DFT results

Q: What does Boltzmann equation in PET-MAD, on a structure that the potential relaxed and DFT didn't give for orthorhombic Y₂TiO₅ (Pnma, no. 62) (temperature: 300)?
A: The average κ_L at 300 K (MLIP, BTE) is 5.03 W m⁻¹ K⁻¹, the κ_ph at 300 K along the most thermally conductive direction, from the BTE using a machine learning potential (MLP) is 6.06 W m⁻¹ K⁻¹, the κ_L along the lowest-κ direction at 300 K (MLIP, BTE) is 4.45 W m⁻¹ K⁻¹, the ratio of maximum to minimum directional lattice thermal conductivity at 300 K from the Boltzmann transport equation with a machine learning interatomic potential is 1.36, the directionally averaged lattice thermal conductivity κ_L of the isotopically pure crystal at 300 K from the phonon BTE with an ML potential is 5.04 W m⁻¹ K⁻¹ and the phonon ⟨Γ/ω⟩ at 300 K (MLIP, BTE) is 2.18 %.

Task: estimate the r2SCAN+U result for double perovskite Ba₂NiWO₆.
Answer: elastic shear modulus 77 GPa and E 196 GPa

Q: What does DFT-r2SCAN give for orthorhombic Zr₃FeN (Cmcm, no. 63)?
A: The formation energy is -0.84 eV/atom.

Task: estimate the r2SCAN+rVV10, from the optical spectrum result for tetragonal Li₃IrIn₄ (I4/mmm, no. 139).
Answer: intraband plasma frequency 5.02 eV

Q: What does AMSET (on r2SCAN's bands) give for PbS3 (P21/m) (wavelength: 400, thickness: 2500, diameter: 30, bias: 5, gap: HSE06, bands: semilocal)?
A: The μ_n (photodiode) is 17.8 cm²/(V s) and the photodiode hole mobility μ_h is 11.1 cm²/(V s).

Q: What does DFT-HSE06 give for tetragonal AgAlGeSe₄ (I-4, no. 82)?
A: The computed band gap is 2.39 eV.
Measurements on AgAlGeSe4 (phase not stated) find an optical gap of 2.02 eV (298 K).

Q: What does DFT-r2SCAN give for orthorhombic Ca₂NbO₄ (Pbam, no. 55)?
A: The volumetric mass density is 4.38 g/cm³ and the signed distance to the hull of all other phases (positive above) is 75 meV atom⁻¹.

Q: What does MPB, on r2SCAN+rVV10 with the gap of HSE06 give for defect chalcopyrite ZnIn₂Te₄?
A: The shortest wavelength with anomalous dispersion in a waveguide is 922 nm.

Task: estimate the Boltzmann equation in r2SCAN result for triclinic AgZn₃InS₅ (P1, no. 1).
Answer: ratio of coherence conductivity κ_c to total lattice thermal conductivity κ_L at 300 K (BTE with the r2SCAN functional) 3.92 %, lattice thermal conductivity anisotropy ratio κ_max/κ_min at 300 K (BTE, r2SCAN) 1.19, minimum over directions of the lattice thermal conductivity κ_l at 300 K from r2SCAN Boltzmann transport 3.62 W m⁻¹ K⁻¹, average relative linewidth ⟨Γ/ω⟩ at 300 K from the r2SCAN phonon Boltzmann equation 1.81 % and average κ_L at 300 K (BTE, r2SCAN) 3.89 W m⁻¹ K⁻¹

Task: estimate the DFT-r2SCAN result for chalcopyrite CuGaS₂.
Answer: phonon thermal conductivity κ_ph in the direction where it is highest, from the Boltzmann equation with r2SCAN at 300 K 12.00 W m⁻¹ K⁻¹

Q: What does AMSET (on r2SCAN's bands) give for monoclinic Ba₂MgO₃ (C2/c, no. 15)?
A: The μ_n (photodiode) is 6.2 cm²/(V s) and the photodiode hole mobility μ_h is 1.6 cm²/(V s).

Task: estimate the Boltzmann equation in the hybrid HSE06, with S's mass set to 79 result for cubic Cd₄OS₃ (P-43m, no. 215) (temperature: 300, grain: 20, mass of: S, mass: 79.0).
Answer: κ_C/(κ_P + κ_C) at T = 300 K (phonon BTE, HSE06, mass substitution on one element) 2.07 %, HSE06-BTE ratio of four-phonon to total scattering for heat-conducting modes at T = 300 K, with the mass of one atomic species altered 17.2 %, MFP above which phonons carry half of the heat at 300 K (HSE06 Boltzmann transport, mass of one element altered) 88.8 nm, κ_L along a at 300 K (HSE06 BTE, one element's mass changed) 5.49 W m⁻¹ K⁻¹, κ_L along b at 300 K (BTE, HSE06, one element's mass modified) 5.49 W m⁻¹ K⁻¹ and lattice thermal conductivity along the c axis at 300 K (BTE, HSE06) with the atomic mass of one element altered 5.49 W m⁻¹ K⁻¹